First-principles data

HSE06 gives tetragonal MoWCoNi in No. 129 (superlattice with a 1 + 1 repeat) an average DOS within approximately ±0.4 eV of the Fermi level of 0.485 states/eV per atom, an electron spin polarization in an energy window around EF of 22.71 % and a maximum site-projected spin moment of 1.682 μB.
PBEsol predicts that tetragonal Ni₄GeSi in No. 123 has an enthalpy of formation of -0.32 eV/atom.
HSE06 gives orthorhombic CrHfCN in No. 51 (superlattice with a 2 + 2 repeat) a magnetic moment per atom of 0.66 μB per atom.
r2SCAN predicts that orthorhombic Co₄Pt₂Al₃Ga₃ in No. 47 (superlattice with a 1 + 1 repeat) has a D_calc of 10.18 g cm⁻³, a mean nearest-neighbor separation of 2.498 angstrom, a lattice parameter a of 2.791 angstrom, a unit-cell edge length b of 5.572 angstrom, a lattice parameter c of 9.609 angstrom and a mean interatomic distance between gallium and its 13 nearest neighbouring atoms of 2.651 angstrom.
rev-vdW-DF2 predicts that orthorhombic ZrI₂Cl in No. 40 (remark: doubtful) has an average DOS within approximately ±0.4 eV of the Fermi level of 0.603 states/eV per atom.
r2SCAN gives tetragonal ErPS₄ in No. 141 an enthalpy of formation of -1.04 eV/atom.
PBEsol gives tetragonal YAuCd in No. 123 an enthalpy of formation of -0.56 eV/atom.
r2SCAN predicts that monoclinic Sr₂Ag₂Bi₂Se₃S₃ in No. 6 (superlattice with a 1 + 1 repeat) has an electron band mass of 0.32 m_e.
PBEsol predicts that tetragonal CoNiGa₂ in No. 123 (superlattice with a 1 + 1 repeat) has a theoretical band gap Eg of 0.00 eV.
r2SCAN gives orthorhombic TaNi in No. 51 an average DOS within approximately ±0.4 eV of the Fermi level of 0.919 states/eV per atom.
MS-B86bl predicts that tetragonal Fe₃Co₄Cu in No. 123 has an average DOS within approximately ±0.4 eV of the Fermi level of 0.562 states/eV per atom, an electron spin polarization in an energy window around EF of -42.28 % and a maximum site-projected spin moment of 2.797 μB.
PBEsol predicts that Al2SbAs in P-6m2 (3 + 3 superlattice) has a Debye temperature from elastic wave velocities of 286.9 K.